Computed values

[GGA-PBE] monoclinic Zn2CdSSe2 (Cm, #8), +1% strain along the [100] axis, no transverse cell relaxation: mean distance to the nearest neighbour = 2.450 Å, shortest distance from Cd to its first shell of neighbours = 2.574 Å, longest distance from Cd to its first shell of neighbours = 2.681 Å
[GGA-PBE] rhombohedral Ge2Si3C3Sn2 (R3m, #160), (0001)-plane biaxial strain: +2.4%, cell clamped out of plane: mean distance to the nearest neighbour = 2.129 Å, shortest distance from Ge to its first shell of neighbours = 2.349 Å, longest distance from Ge to its first shell of neighbours = 2.414 Å
[GGA-PBE] trigonal ordered In0.5Ga0.5Sb (P3m1, #156), +3% strain along the [1-100] axis, no transverse cell relaxation: mean distance to the nearest neighbour = 2.765 Å, shortest distance from In to its first shell of neighbours = 2.847 Å, longest distance from In to its first shell of neighbours = 2.890 Å
[GGA-PBE] monoclinic PbGe2SiO8 (P2, #3), lattice parameters set to SnGe2SiO8 values: mean distance to the nearest neighbour = 1.832 Å, mean distance from the Pb site to its 6 nearest neighbours = 2.133 Å
[GGA-PBE] SnSiO4 (Cc), +5.4% shear strain between [010] and [001]: mean distance to the nearest neighbour = 1.685 Å, shortest distance from Si to its first shell of neighbours = 1.618 Å, longest distance from Si to its first shell of neighbours = 1.650 Å
[GGA-PBEsol] monoclinic AlSc2BN4 (Pm, #6), lattice parameters set to Ga2AlBN4 values: mean distance to the nearest neighbour = 1.722 Å, mean distance from the Sc site to its 4 nearest neighbours = 2.033 Å
[GGA-PBEsol] trigonal CTa2 (P-3m1, #164), lattice parameters set to CV2 values: mean distance to the nearest neighbour = 2.033 Å, mean distance from the Ta site to its 3 nearest neighbours = 2.033 Å
[GGA-PBEsol] Y3ReB7 (Cmcm), -2.4% biaxial strain in the (001) plane, other dimensions held: mean distance to the nearest neighbour = 2.050 Å, shortest distance from B to its first shell of neighbours = 1.765 Å, longest distance from B to its first shell of neighbours = 1.938 Å
[GGA-PBEsol] trigonal Cr2AgK3O8 (P-3m1, #164), lattice parameters set to K3NaCr2O8 values: mean distance to the nearest neighbour = 1.918 Å, mean distance from the Ag site to its 6 nearest neighbours = 2.343 Å
[PBE+D3(BJ)] monoclinic ordered Al2S1.5Se1.5 (P2/m, #10), +1.5% strain along the [100] axis, no transverse cell relaxation: mean distance to the nearest neighbour = 2.408 Å, shortest distance from Se to its first shell of neighbours = 2.439 Å, longest distance from Se to its first shell of neighbours = 2.725 Å
[r²SCAN] monoclinic SnGeSi2O8 (C2, #5), (010)-plane biaxial strain: +2%, cell clamped out of plane: mean distance to the nearest neighbour = 1.660 Å, shortest distance from Si to its first shell of neighbours = 1.623 Å, longest distance from Si to its first shell of neighbours = 1.627 Å
[GGA-PBE] tetragonal Zr2Nb2N3 (I4/mmm, #139), +3.6% strain along the [110] axis, no transverse cell relaxation: mean distance to the nearest neighbour = 2.183 Å, shortest distance from Zr to its first shell of neighbours = 2.171 Å, longest distance from Zr to its first shell of neighbours = 2.309 Å
[r²SCAN] TaNb2AsO10 (Pm), on the lattice of TaNb2VO10: mean distance to the nearest neighbour = 1.825 Å, mean distance from the As site to its 5 nearest neighbours = 1.783 Å
[GGA-PBEsol] CuNi3Sn2Bi (Cm), +2% uniaxial strain along [001], other dimensions held: mean distance to the nearest neighbour = 2.540 Å, shortest distance from Bi to its first shell of neighbours = 2.577 Å, longest distance from Bi to its first shell of neighbours = 2.840 Å
[PBE+D3(BJ)] rhombohedral WSSe (R3m, #160), (0001)-plane biaxial strain: +1.5%, cell clamped out of plane: mean distance to the nearest neighbour = 2.463 Å, shortest distance from W to its first shell of neighbours = 2.423 Å, longest distance from W to its first shell of neighbours = 2.542 Å
[r²SCAN+rVV10] Ba2BiTaO6 (Pmm2), on the lattice of Pb2BiTaO6: mean distance to the nearest neighbour = 2.112 Å, mean distance from the Ba site to its 6 nearest neighbours = 2.746 Å